Calculated properties

We ran RPBE//r2SCAN+rVV10 on the reaction O-H* + O-ZrCl3* → (O)2ZrCl2* + HCl (later ligand exchange; following O-H* + ZrCl4 → O-ZrCl3* + HCl; the grafted Zr is bonded to one O and one OH of the surface) on amorphous SiO2 with 4.1 OH/nm² (periodic surface cell, 1.45 nm²) (remark: not checked against measurements; one patch of a glass that a learned potential made) and found that its net reaction energy to the desorbed, separated products is 0.13 eV, its ΔEr to the adsorbed product state, prior to desorption is 0.32 eV and its product desorption energy is -0.19 eV.
When a Zn atom (bonded to 2 C, and to O and Al of the surface) of intact adsorbed ZnEt2 on bare α-Al2O3 (0001) substrate (adsorbed at a surface density of 0.73 × 10¹⁴ per cm²) is calculated with r2SCAN+rVV10 (remark: at best metastable, as a reacted form is lower), the distance from Zn to its nearest bonded C neighbour is 2.02 Å, the max. Zn-C bond distance is 2.18 Å, the Zn–O bond length to the surface is 1.95 Å, the Zn–Al bond length to the surface is 2.71 Å and the vertical distance above the highest heavy atom of the adsorbate-free surface is 1.6 Å.
We ran HSE06 on r2SCAN geometries on an O atom (bonded to 2 In and 1 Zn; 3.79 Å from the defect) at an O vacancy holding one H (charge -1; as H on metal; the missing O was bonded to 2 Ga and 2 Zn; nearest metals Zn at 1.3 Å, Zn at 1.6 Å, Ga at 2.3 Å, In at 2.8 Å and Ga at 3.2 Å) in amorphous InGaZnO4 (cooled at 3 K/ps) (remark: such values missed their lab check; a learned potential made the glass; it may ionize in a larger cell; metals trap two of the electrons, and in HSE06 such forms are almost never as stable as charge +1) and found that its ¹⁷O C_Q is 5.04 MHz.
We ran LAK + defect scattering theory on Si_Rh in orthorhombic RhSi in Pnma, orthorhombic (remark: not checked against measurements; only the initial slope, as a whole at.% may add far less) and found that its isotropic average of the dilute-limit defect resistivity per at.% is 169 μΩ cm per at.%.
We ran HSE06 on r2SCAN geometries on an O atom (bonded to 1 In and 3 Zn; 3.24 Å from the defect) at an O vacancy holding one H (charge +1; as H on metal; the missing O was bonded to 2 In and 2 Zn; nearest metals Zn at 1.8 Å, Zn at 2.3 Å, In at 2.5 Å, In at 2.6 Å and Zn at 2.8 Å) in In-Zn-O in the amorphous phase (In:Zn at. ratio 1:3) (remark: such values missed their lab check; a learned potential made the glass) and found that its ¹⁷O C_Q is -1.91 MHz.
We ran HSE06 ΔSCF on r2SCAN+rVV10 geometries on a surface Hf atom (bonded to 5 F and O; 1.8 Å below the surface's top heavy atom) of amorphous HfO2 with 6.7 F per nm² (remark: its lab check passed, but had no case like this; one small patch, and a learned potential made the glass; the surface is metastable, as it has a lower form; less sure for a transition metal in a compound) and found that its XPS chemical shift of Hf 4f7/2 from the substrate component is 1.65 eV.
When an H atom (neighbours Zn at 1.65 Å (which has 4 O), In at 1.89 Å (5 O); nearest O at 2.55 and 2.68 Å) at an O vacancy holding two H (charge +2; as one H on metal and a hydroxyl; the missing O was bonded to 1 In and 3 Zn; nearest metals Zn at 1.8 Å, In at 2.0 Å, Zn at 2.4 Å, Zn at 2.4 Å and In at 3.6 Å) in amorphous In-Ga-Zn oxide (In:Ga:Zn = 5:1:6) is calculated with HSE06 on r2SCAN geometries (remark: such values missed their lab check, which had only other elements; a learned potential made the glass; includes a lasting rearrangement of the glass), the nuclear quadrupole coupling constant C_Q of ²H is 0.056 MHz and the quadrupolar asymmetry parameter ηQ is 0.60.
We ran ωB97M-V//r2SCAN+rVV10 on the reaction Zr* + 4 F* + HBr(g) → Zr vacancy + ZrF3Br(g) + HF(g) at a top Zr atom (originally bonded to 6 F) on β-ZrF4(100) (1.54 nm² cell) (remark: r2SCAN+rVV10 missed its lab check on which materials etch) and found that its overall reaction energy per removed atom is 3.70 eV.
When the aqueous oxidation of the Ge-Ge bond of GeH2(GeH3)-GeH3 (a cluster model of germanium) by H2O2 with HF (one-step oxidation mechanism, with 3 additional explicit waters, etchant as a preformed complex at 1 M) is calculated with ωB97M-V/SMD//B3LYP-D4 (remark: this method missed its lab check; probably too high, as this functional overestimates saddles with a long O-O bond), the Gibbs energy of the transition state relative to the separated reactants (2 Ge-O bonds form, Ge-Ge breaks, O-O breaks and H transfer, 25 °C) is 170.8 kJ/mol.
When orthorhombic La2Zn3Ge6 in Cmcm, orthorhombic (geometry optimized at the r²SCAN level, axis convention c < a < b) is calculated with r2SCAN+SOC, the ρλ along the a axis at constant λ is 33.1 ×10⁻¹⁶ Ω m², the (ρ₀λ)_b, constant mean free path is 101 ×10⁻¹⁶ Ω m², the product of bulk resistivity and electron mean free path for current along c, with constant mean free path is 33.2 ×10⁻¹⁶ Ω m² and the ρ·λ (constant-MFP model, with ρ taken as 3/Tr σ) is 42.7 ×10⁻¹⁶ Ω m².
When the reaction PC4H11O3* + PC4H10O3* → P2C8H19O5* + H2O* at a full inhibitor layer of butylphosphonic acid (bound by BuPO3H2 → PC4H10O3* + ½ H2; 5.7 per nm²) on clean Ru(0001) (simulation cell cross-section 1.57 nm²) is calculated with transition-state theory on optB88-vdW//r2SCAN+rVV10 (remark: r2SCAN+rVV10 missed its lab check on layers' densities and losses; a lower path may exist; other bonds change too; the products may lie far above their lowest places), the log10(k_rev/s⁻¹) at 250 °C is 8.5.
We ran DFT-HSE06 on v_N in 2H-AlN (charge -2, spin 1/2, about Cs symmetry, nucleus: N with 4 Al at 1.87 to 2.02 Å, 2.02 Å from the atom with the most spin, mean of 2 alike) and found that its principal component of A(¹⁴N) with the smallest absolute value is 12.2 MHz, its intermediate-magnitude principal value of the ¹⁴N hyperfine tensor is 12.4 MHz, its largest-magnitude principal value of the ¹⁴N hyperfine tensor is 15.7 MHz and its core spin-polarisation contribution to the ¹⁴N Fermi contact term is -0.71 MHz.
We ran r2SCAN-D4//ωB97X-D3(BJ) on the gas-phase EI fragmentation RuOF + e⁻ → [RuF]⁺ + O + 2e⁻ (remark: not checked against measurements; a ground state's spin is unsure) and found that its thermodynamic threshold (T = 0 K) is 13.52 eV.
We ran ωB97M-V//ωB97X-D3(BJ) on the breakup of free CuCl(PF3)⁺ into the PF3⁺ fragment ion and its neutral partner CuCl (remark: not checked against measurements; the double hybrid and the other functionals disagree) and found that its dissociation energy at 0 K is 2.94 eV.
When the H-transfer step from adsorbed CH3CHCH to the Cu(111) surface, CH3CHCH* → CH2CHCH* + H* is calculated with rev-vdW-DF2 (remark: this method missed its lab check), the Ea from the adsorbed reactant is 1.16 eV.
When V(OH)⁻ formation by electron attachment to gas-phase VO(OH) with loss of a neutral oxygen atom is calculated with B2GP-PLYP-D3(BJ)//ωB97X-D3(BJ) (remark: not checked against measurements), the thermodynamic threshold (T = 0 K) is 5.94 eV.
When single-layer MoS2 with 11.5 adsorbed F atoms per nm² (1.40 nm^2 surface supercell) is calculated with rev-vdW-DF2//r2SCAN+rVV10 (remark: a rebuilt layer, which a real surface needn't reach; its electronic state is in doubt), the E_vac(modified) − E_vac(unmodified), each relative to the potential deep in the slab is 0.42 eV.
We ran r2SCAN+rVV10 on Zr-for-Hf substitution at the (010)-plane 180° ferroelectric domain wall in o-phase (Pca2_1) Hf0.5Zr0.5O2 (cation-ordered (planes alternating along c), tetragonal pattern and polar-layer alignment preserved, q = 0 defect at (0, 0, 0) referred to the nonpolar parent cell, 53 Å² of boundary per defect) and found that its shortest bond length of Zr at its most favourable position at the domain wall is 2.04 Å, its Bader charge of Zr at its most stable site at the domain wall is 2.69 e, its minimum Zr bond length in the lower-energy domain is 2.04 Å and its Bader partial charge of the zirconium atom in its preferred domain is 2.69 e.
We ran RPBE//rev-vdW-DF2 on adsorbed CNH2 on the Si-terminated (011) facet of IrSi (axes chosen so that b < a < c) (remark: the same calculation in rev-vdW-DF2 missed its lab check) and found that its formation energy (gas-phase references: CH4, NH3, H2) is 2.00 eV.
We ran TASK on r2SCAN+rVV10 geometries on a shorted FeCAP made of (001)-oriented Pca21 HfO2 and Ti(0001) electrodes (abrupt-interface single-domain slab with 8 cation planes, film lattice imposed in plane on hcp Ti, zero of polarization at cubic fluorite) (remark: the same calculation in HSE06 missed its lab check) and found that its electron SBH at the interface on the tail side of the polarization vector is 1.48 eV, its n-type SBH (polarization into the interface) is 0.97 eV, its φBp at the interface where P points from the electrode into the film is 4.34 eV and its EF − EV at the interface that the polarisation points towards is 4.85 eV.
We ran DFT-r2SCAN on C_i in β-Si3N4 in P6_3/m, hexagonal (q = -2, 3-fold coordinated N site, host N–Si bond lengths 1.73–1.74 Å) (remark: such values missed their lab check; the frozen core may make Si's shifts 10 to 20% too large) and found that its Si 2p XPS binding energy shift from the pristine host (initial-state approximation, one atom 1.8 Å away from the defect center) is -1.43 eV, its Si 2p XPS binding energy shift from the pristine host (initial-state approximation, one atom 2.1 Å away from the defect center) is -1.37 eV, its initial-state contribution to the Si 2p XPS binding-energy shift from the pristine crystal, averaged over 2 atoms 2.2 Å from the defect centre is -1.54 eV, its Si 2p XPS binding energy shift from the pristine host (initial-state approximation, one atom 2.5 Å away from the defect center) is -1.30 eV and its Si 2p XPS binding energy shift from the pristine host (initial-state approximation, one atom 3.0 Å away from the defect center) is -1.14 eV.
We ran HSE06 ΔSCF on r2SCAN+rVV10 geometries on a surface O atom (bonded to H and Ga; accepting an H bond from O; 0.1 Å below the adsorbate-free surface's top heavy atom) beside the adsorbed product of the step O-H* + HfCl4 → O-HfCl3* + HCl on GaN(0001) with three OH and one H2O per four outermost Ga atoms, one on each (adsorbed at a surface density of 0.95 × 10¹⁴ per cm²) (remark: its lab check passed, but had no case like this; the slab has an unscreened polarization field; the surface is metastable, as it has a lower form; the slab's own field lowers the top's lines by roughly 0.2 eV against the substrate's; the product may have lower forms) and found that its O 1s BE (vs. E_vac of the adsorbate-free surface, one-point calibration to experiment) is 536.07 eV.
When an isolated slab with 8 metal-atom layers built from bulk P21/c Hf0.5Zr0.5O2 in the (-111) orientation (alternating Hf and Zr planes, bare surfaces) is calculated with one-shot HSE06 on r2SCAN+rVV10 orbitals and geometries (remark: not checked against measurements; the k-mesh can miss a band edge), the ionization energy of the surface with the higher vacuum level is 7.59 eV, the ionization energy of the surface with the lower vacuum level is 7.56 eV, the EA (higher-vacuum-level surface) is 2.48 eV, the electron affinity Eea of the termination with the lower vacuum energy is 2.45 eV and the theoretical bandgap (counting any surface states) is 5.10 eV.
We ran HSE06 ΔSCF on r2SCAN geometries on a metal with a share of the trapped electrons at interstitial H (charge -1; with two electrons trapped on metals) in amorphous In-Ga-Zn oxide (In:Ga:Zn = 1:2:1) (remark: not checked against measurements; a learned potential made the glass; without the cell's charged background, about 0.2 eV higher per unit of positive charge; some sites may ionize in a larger cell; most sites include a lasting rearrangement of the glass; most sites are probably less stable than at charge +1) and found that its site-averaged In 3d CLS in 3-fold oxygen coordination (5 sites, site BE minus mean In BE in the defect-free film) is -0.31 eV and its site-averaged In 3d CLS in 4-fold oxygen coordination (7 sites, site BE minus mean In BE in the defect-free film) is -0.58 eV.